Calculated properties

formula & space group & theory & remark & result \\
\hline
Cu2ZnGeTe4(001)/monoclinic Ga2O3(100) interface & - & r2SCAN+rVV10 with HSE06 band edges & - & VBO (film − the substrate) 3.19 eV; CBO (film − the substrate) -0.590 eV \\
Na(100) on top of VN(100) & - & r2SCAN+rVV10 & - & work of separation 0.768 J/m2; shortest interatomic distance across the interface 2.40 Å; contact potential difference V_CPD -1.17 eV \\
I4/mmm BaO2(001) on Pm-3m LaAlO3(100) & - & r2SCAN+rVV10 & - & work of separation 1.64 J/m2; shortest interatomic distance across the interface 1.88 Å; interface dipole Δ -1.15 eV \\
InAl3Sb4 & P-43m & HSE06 with spin-orbit coupling where it matters, over all directions & - & electron band mass 0.30 mₑ \\
HgF2(100)/CaO(100) interface, coincidence cell 2 & - & r2SCAN+rVV10 with HSE06 band edges & - & VBO (film − the substrate) -1.33 eV; CBO (film − the substrate) -4.15 eV \\
TiGe2(111) on top of CaUO4(01-12) & - & r2SCAN+rVV10 & this method failed a lab check: work of separation & work of separation 0.857 J/m2 \\
Rb3AuO(110)/NaCl(110) interface, coincidence cell 2 & - & r2SCAN+rVV10 with HSE06 band edges & - & VBO (film − the substrate) 4.27 eV; CBO (film − the substrate) -1.45 eV \\
P42/mnm FeF2(110) on C2/m HgCdO2(100) & - & r2SCAN+rVV10 & - & work of separation 1.53 J/m2; shortest interatomic distance across the interface 1.95 Å; interface dipole Δ -0.0286 eV \\
GaP(110) on top of SrTa2O6(100) & - & r2SCAN+rVV10 & - & work of separation 1.06 J/m2; shortest interatomic distance across the interface 2.02 Å; interface dipole Δ 2.14 eV \\
Cd4TeS3 & I-42m & hybrid DFT (HSE06) & - & calculated lowest direct bandgap 1.78 eV; calculated band gap including spin-orbit coupling 1.65 eV \\
MoPb on amorphous Al2O3 & - & DFT (r2SCAN) & a learned potential made the glass & vacuum WF of the gate electrode with the dielectric removed 4.03 eV; unrelaxed work of adhesion 0.273 J/m2 \\
YbHg(110) on top of AlNbO4(110) & - & r2SCAN+rVV10 & this method failed a lab check: work of separation & work of separation 1.65 J/m2 \\
NdN(100) on top of Cu2ZnSnS4(100) & - & r2SCAN+rVV10 & - & work of separation 1.44 J/m2; shortest interatomic distance across the interface 1.74 Å; interface dipole Δ -2.06 eV \\
Sb(0001)/Al-ended LiAlO2(101) stack & - & r2SCAN+rVV10 with HSE06 band edges & - & Ec − EF at the interface 3.00 eV \\
Rh(100) on top of MgO(100) & - & r2SCAN+rVV10 & this method failed a lab check: work of separation & work of separation 1.08 J/m2 \\
I41/amd TbPO4(110) on P63mc ZnO(11-20) & - & r2SCAN+rVV10 & - & work of separation 0.764 J/m2; shortest interatomic distance across the interface 1.98 Å; interface dipole Δ 0.403 eV \\